DFT results

AgHgS in Cmcm | AM05 | highest zone-centre vibration of the computed cell: 312.0 cm⁻¹
LiScCr2O4 in Pmmm | PET-OMat-S (machine-learned potential) | highest zone-centre vibration of the computed cell: 700.0 cm⁻¹
perovskite potassium trifluoronickelate, +3% biaxial strain in the (001) plane, other dimensions held | SevenNet-l3i5 (machine-learned potential) | highest zone-centre vibration of the computed cell: 459.4 cm⁻¹ | energy relative to the unstrained cell: 13.07 meV/atom | mean in-plane stress, positive in tension: 4.808 GPa
orthorhombic SnCs4TeS3 in Imm2, no. 44, Cm order with 33% unlike pairs | MACE-MPA-0 (machine-learned potential) (remark: doubtful: it relaxed to a cell whose proportions differ from the given one's by over 8%) | highest zone-centre vibration of the computed cell: 311.4 cm⁻¹ | energy relative to the R3m order: -0.490 meV/atom
MnAsO3 in R3m | SevenNet-l3i5 (machine-learned potential) | highest zone-centre vibration of the computed cell: 670.5 cm⁻¹
tetragonal HgPdRbCsI6 in P4_2/mmc, no. 131 | MACE-MPA-0 (machine-learned potential) | highest zone-centre vibration of the computed cell: 187.1 cm⁻¹ | energy relative to the I-4m2 order: -0.054 meV/atom
SnGe2SiO8 in Pmmm | rigid-ion Morse (force field) | highest zone-centre vibration of the computed cell: 999.7 cm⁻¹ | energy relative to the Imm2 order: 1.928 meV/atom
orthorhombic Pb3S2Te in Cmmm, no. 65 | PET-OMat-S (machine-learned potential) | highest zone-centre vibration of the computed cell: 190.2 cm⁻¹ | energy relative to the I4/mmm order: 7.993 meV/atom
tetragonal Al2BiLaO6 in P4_2/mcm, no. 132 | SevenNet-l3i5+D3(BJ) (machine-learned potential) | highest zone-centre vibration of the computed cell: 747.0 cm⁻¹ | energy relative to the I-42m order: 2.521 meV/atom
YSn2 in Cmce | SevenNet-0 (machine-learned potential) | highest zone-centre vibration of the computed cell: 145.3 cm⁻¹
Fe in I4/mmm, -3.6% biaxial strain in the (110) plane, other dimensions held | MEAM (force field) | highest zone-centre vibration of the computed cell: 291.1 cm⁻¹ | energy relative to the unstrained cell: 42.85 meV/atom | mean in-plane stress, positive in tension: -16.95 GPa
rhombohedral CsSrF3 (cesium strontium trifluoride) in R-3c, no. 167 | DFT-PBEsol | highest zone-centre vibration of the computed cell: 418.2 cm⁻¹